Calculations on the ligand transfer F* + SOCl2 → Cl* + SOFCl, which hands Cl to a top In atom (originally bonded to 3 O and 3 F) on fluorinated bixbyite In2O3(111), with 3.4 F per nm² (1.78 nm² cell) with transition-state theory on ωB97M-V//r2SCAN+rVV10 (remark: r2SCAN+rVV10 missed its lab check on barriers; a higher saddle may lie on the way; the barrier may be largely the molecule's release from another site; the products lie above the transition state; the reagent may bind far more strongly at the surface's O) yield a log10 of the rate coefficient in s⁻¹ for crossing the activation barrier from the adsorbed state, 150 °C of -4.5, a log10 of the rate coefficient in s⁻¹ for crossing the activation barrier from the adsorbed state, 250 °C of -1.3 and a log10 of the rate coefficient in s⁻¹ for crossing the activation barrier from the adsorbed state, 350 °C of 0.9.

Calculations on gaseous SiMe2F(NHSiMe3) (name: fluorodimethyl(trimethylsilylamino)silane) with binary-encounter-Bethe (BEB) theory on G0W0 levels//ωB97X-D3(BJ) (remark: not checked against measurements) yield a total electron-impact ionization cross section at 70 eV of 25.3 Å², a total electron-impact ionization cross section at 100 eV of 24.7 Å², a total electron-impact ionization cross section at 200 eV of 19.6 Å², a total electron-impact ionization cross section at 500 eV of 11.5 Å² and a total electron-impact ionization cross section at 1000 eV of 6.94 Å².

Calculations on Hf(NMe2)4 adsorbed on Ge(100)-(2×1), with one SH and one H on each dimer, and every SH on the same side of the row (adsorbed without dissociation, 0.78/nm²) with r2SCAN+rVV10 (remark: at best metastable, as a reacted form is lower in r2SCAN+rVV10) yield an E_def,surf of 0.02 eV, an energy cost of distorting the adsorbate from its free geometry to its adsorbed geometry of 0.03 eV, an interaction energy between the deformed adsorbate and the deformed surface of -0.82 eV and an adsorption energy contribution from nonlocal vdW correlation of -0.57 eV.

With PBEsol on r2SCAN geometries, we obtain for an extra Fe atom in organosilicate glass (SiCOH) with CH2 as a quarter of its bridges (charge 0, mean over cells' lowest sites) (remark: not checked against measurements; the glass is a bond-switching model) a solution energy with respect to elemental bulk Fe of 3.98 eV and an incorporation energy relative to an isolated Fe atom of -1.68 eV.